At the r2SCAN level, MnInCrS4 (space group Imma, no. 74) shows a ΔE_f of -0.98 eV/atom.

At the r2SCAN level, MnSi2 (space group I4/mmm, no. 139) shows a ΔE_f of -0.20 eV/atom.

According to r2SCAN, Mg3In4Ga (space group C2/m, no. 12) has a ΔE_f of -0.05 eV/atom.

According to r2SCAN, Mg2Rh3Al5 (space group C2/c, no. 15) has a ΔE_f of -0.66 eV/atom.